Calculated properties

amorphous SiO2 with 4.1 OH per nm², reaction O-H* + Ru(dmbd)(CO)3 → O-Ru(CO)3(dmbd·H)* (Ru(dmbd)(CO)3 = tricarbonyl(2,3-dimethylbutadiene)ruthenium) at a full inhibitor layer of (dimethylamino)trimethylsilane (bound by SiMe3(NMe2) + H* → SiC3H9* + C2H7N; 2.8 per nm²), less one molecule per cell,, 1.45 nm² cell
functional: optB88-vdW//r2SCAN+rVV10
remark: not checked against measurements; one patch of a glass that a learned potential made; the slab has a lower form
TS energy relative to separated reactants: 1.26 eV
activation barrier from the adsorbed state: 2.12 eV
ΔE$_{r}$ for forming the adsorbed products from the non-interacting reactants: 0.05 eV